Calculated properties

RPBE gives substitutional Ta on the Al sublattice at the Σ11 (113)[1-10] symmetric tilt boundary in L12 Al3Sc (areal solute density 0.9 atoms/nm²) (remark: not checked against measurements) a segregation energy at the most favorable site relative to the corresponding bulk Al3Sc site, negative if segregating of -0.24 eV.